{"formula": "amine-functionalized monoclinic HfO₂(001) bearing 3.8 bridging NH₂ and 3.8 bridging OH groups per square nanometer", "case": "C atom (bonded to O and 2 C; one of 2 alike) of intact adsorbed acetylacetone (enol), coverage 0.95 per nm²", "xc": "r2SCAN+rVV10", "remark": "the surface is metastable, as it has a lower form; at best metastable, as a reacted form is lower", "d(C–O) [Å]": 1.32, "lower end of the C–C bond-length range [Å]": 1.37, "largest bond length d(C–C) [Å]": 1.48, "Δz above the uppermost heavy atom of the adsorbate-free surface [Å]": 2.7}
{"formula": "aluminum nitride", "sg": "P6₃mc", "case": "decohesion at a (101̄0) layer of zinc atoms substituting for aluminum, wurtzite structure, 1.62 Zn per nm² or 1 per 4 primitive cells of the plane, neutral cell, cut between atomic planes 1.79 Å apart, with Al and N outermost on both sides", "xc": "DFT (r2SCAN)", "rigid decohesion energy at an opening of 0.25 Å [J/m²]": 0.550, "rigid decohesion energy at an opening of 0.45 Å [J/m²]": 1.352, "rigid decohesion energy at an opening of 0.65 Å [J/m²]": 2.177, "rigid decohesion energy at an opening of 0.9 Å [J/m²]": 3.083, "rigid decohesion energy at an opening of 1.4 Å [J/m²]": 4.320, "rigid decohesion energy at an opening of 2.2 Å [J/m²]": 5.168}
{"formula": "lithium fluoride", "sg": "Fm3̄m", "case": "in tension along [110], other stresses relaxed", "xc": "DFT (r2SCAN)", "lateral strain in the [001] direction at 1% elongation [%]": -0.3, "lateral strain in the [001] direction at 2.5% elongation [%]": -0.8, "lateral strain in the [001] direction at 5% elongation [%]": -1.6, "lateral strain in the [001] direction at 7.5% elongation [%]": -2.4, "lateral strain in the [001] direction at 10% elongation [%]": -3.1, "lateral strain in the [001] direction at 12.5% elongation [%]": -3.8}
{"formula": "the product complex of the gas-phase ligand exchange Co(CH2CHCH2)(CO)3 + SiH2I2 → CoI(CO)3 + SiH2ICH2CHCH2", "case": "singlet", "xc": "PBE0-D3(BJ)//ωB97X-D3(BJ)", "remark": "not checked against measurements", "enthalpy at 298 K with respect to the infinitely separated reactants [kJ/mol]": -33.0}
{"formula": "reaction Co(iPr-amd)2* → Co(iPr-amd)* + iPr-amd* on Si-terminated CoSi2(111) precovered with 5.4 Cl per nm²", "case": "1.49 nm² cell, iPr-amd: N,N'-diisopropylacetamidinate", "xc": "optB88-vdW//rev-vdW-DF2", "remark": "the same calculation in rev-vdW-DF2 missed its lab check on clean surfaces' barriers; a lower path may have been missed", "apparent activation energy relative to the gas-phase reactant [eV]": -0.55}
{"formula": "Ru₂Al₃", "sg": "I4/mmm", "case": "Os2Al3-type structure, in shear on (010) along [100], other stresses relaxed", "xc": "DFT (r2SCAN)", "remark": "not checked against measurements; in r2SCAN an instability sets in before the peak", "engineering shear strain γ at the ideal shear strength [%]": 32.4}
{"formula": "amorphous InGaZnO₄ capped with amorphous SiO₂ (model no. 2)", "case": "Si atom (bonded to 3 O at 1.59 Å and 1 H at 1.64 Å; bonded to the added H; 5.7 Å into the amorphous SiO2 from the interface) at an O vacancy with added H (charge +1; 5.7 Å into the amorphous SiO2 from the interface) in a stack", "xc": "PBEsol ΔSCF on HSE06 geometries", "remark": "atoms' shifts narrowly missed their lab check; one small model of the interface; a final state kept from drawing electrons into an empty level; the frozen core made Si's shifts 12% too large in test molecules", "Si 2p core-electron binding energy shift (ΔCEBE), zeroed at the interior average of the amorphous SiO₂ film without the defect [eV]": 1.67, "silicon 2p chemical shift excluding final-state screening, referred to the average photoemission line inside the amorphous SiO₂ film without the defect [eV]": 1.99, "Si 2p CLS, screening part (ref. mean line inside defect-free a-SiO₂) [eV]": -0.32}
{"formula": "gaseous Ni(CO)4", "case": "name: tetracarbonylnickel", "xc": "r2SCAN-D4//ωB97X-D3(BJ)", "remark": "the ion is at best metastable", "adiabatic electron affinity [eV]": 0.49}
{"formula": "amorphous Ga₂O₃", "case": "O atom (bonded to 3 Ga; 3.74 Å from the defect) at interstitial H (charge +1; as a hydroxyl; nearest metals Ga at 2.3 Å, Ga at 2.6 Å, Ga at 2.7 Å, Ga at 2.7 Å and Ga at 2.9 Å)", "xc": "HSE06 on r2SCAN geometries", "remark": "such values missed their lab check; a learned potential made the glass", "¹⁷O quadrupolar coupling constant C_Q [MHz]": 6.37}
{"formula": "Sn-decorated Σ7(321)/[1̄11] STGB in fcc-Rh", "case": "substituting for Rh, 3.7 solute atoms per nm²", "xc": "r2SCAN + Landauer transport", "remark": "this method missed its lab check on pure metals' clean boundaries; may not be converged", "RA_doped − RA_clean [fΩ m²]": 0.111, "specific resistance [fΩ m²]": 0.614, "R̄ [%]": 58.7, "ballistic Landauer conductance per unit area [×10¹⁵ S/m²]": 0.9555}
{"formula": "IGZO", "sg": "P2/m", "case": "tungsten replacing indium adjacent to hafnium replacing indium, with its cations ordered, on the In site with 6 O neighbours at a mean 2.19 Å and the In site with 6 O neighbours at a mean 2.19 Å, net spin 1 μB at charge +3 and 2 μB at charge +2, in a metastable form at charge +3", "xc": "hybrid DFT (HSE06)", "remark": "the pair isn't bound at some charges; such values missed their lab check", "relaxation energy in charge state +3, from the equilibrium geometry of charge state +2 [eV]": 0.91, "Huang–Rhys factor S for relaxation in charge state +3 from the geometry of charge state +2": 22, "effective mode energy in charge state +3, one-dimensional +3/+2 configuration coordinate [meV]": 36, "relaxation energy in charge state +2, from the equilibrium geometry of charge state +3 [eV]": 0.91, "Huang–Rhys factor S for relaxation in charge state +2 from the geometry of charge state +3": 23, "effective mode energy in charge state +2, one-dimensional +3/+2 configuration coordinate [meV]": 34}
{"formula": "amorphous phase of In-Ga-Zn-O with 2:1:3 cation stoichiometry", "case": "O atom (of a hydroxyl; neighbours Ga at 2.00 Å (which has 5 O), Zn at 2.04 Å (4 O), In at 2.35 Å (6 O); H at 0.974 Å; 0.97 Å from the defect) at interstitial H (charge +1; as a hydroxyl; nearest metals Ga at 2.4 Å, In at 2.5 Å, Zn at 2.6 Å, Zn at 2.7 Å and In at 3.2 Å)", "xc": "LAK with a full core hole on r2SCAN geometries", "remark": "such values missed their lab check; a learned potential made the glass; includes a lasting rearrangement of the glass", "O K-edge XANES onset shift (same atom, with defect minus without) [eV]": 1.50, "centre-of-gravity shift of the O K-edge absorption spectrum with respect to the same atom in the defect-free cell [eV]": 0.97}
{"formula": "clean GaN(10-10), strained by +1.5% in its plane", "case": "reaction NH3(g) → NH2* + H* (dissociative adsorption; NH2 goes to the Ga atom and H to the N atom) at two bonded surface atoms (bare Ga and bare N), 1.35 nm² cell", "xc": "rev-vdW-DF2//r2SCAN+rVV10", "remark": "not checked against measurements", "adsorption energy before reaction (negative if bound) [eV]": -1.46, "reaction energy with the separated reactants as the zero of energy, to the product [eV]": -1.74}
{"formula": "H/Ge(110)", "case": "reaction Ga(CH3)3(g) + H* → Ga(CH3)2* + CH4(g) (exchange with a surface group; the two bonds swap partners) at a surface Ge atom, 1.36 nm² cell", "xc": "ωB97M-V//r2SCAN+rVV10 with a CCSD(T) cluster correction", "remark": "not checked against measurements", "activation energy from the adsorbed state [eV]": 1.31, "TS energy vs. separated reactants [eV]": 0.85, "reverse activation barrier measured from the adsorbed final state [eV]": 2.10, "energetic span of the reaction path, desorption included (largest rise from any state to a later one) [eV]": 1.31}
{"formula": "the aqueous reaction H2O2 + AlCl2(PH2)(H2O) → H2O + AlCl2(OPH2)(H2O)", "case": "undissociated molecules at 1 mol/L in pure water, no explicit solvent", "xc": "ωB97M-V/C-PCM//B3LYP-D4", "remark": "checked against only a few measurements", "free-energy change ΔG from reactants to products at 25 °C [kJ/mol]": -408.8}
{"formula": "an O vacancy with added H near the interface of orthorhombic Hf0.5Zr0.5O2(100) on amorphous SiO2", "case": "1.8 Å into the orthorhombic Hf0.5Zr0.5O2 from interface 1", "xc": "HISS", "remark": "one site in one model; the defect moves or rebonds away from this site; the passivant doesn't stay bonded at the defect; includes a wider rearrangement of the stack; its depth differs with its charge; not checked against measurements", "Eb(H) at constant q = +2 (vs. free H atom, Eb > 0 means bound) [eV]": 0.42}